| Compound | Space group | System | Theory | Remark | Result |
|---|---|---|---|---|---|
| OsSi | #221 | randomly distributed substitutional Os on Si sites, 12% of Si sites or 6.1 defects per 100 total sites, initial magnetic moments parallel | PBEsol | relaxed without spin | shortest distance from Si to the nearest Si 2.69 Å; shortest distance from Si to the nearest Os 2.30 Å; shortest distance from Os to the nearest Os 2.45 Å |
| IrAl | Pm-3m | randomly placed Si atoms on Al sites, 6.1 per 100 lattice sites, or 12% of the Al sites | PBEsol | a cell changed shape, which a film might not allow | shortest distance from Si to the nearest Si 2.99 Å; shortest distance from Si to the nearest Al 2.87 Å; shortest distance from Si to the nearest Ir 2.47 Å; shortest distance from Al to the nearest Al 2.79 Å; shortest distance from Al to the nearest Ir 2.51 Å; shortest distance from Ir to the nearest Ir 2.80 Å |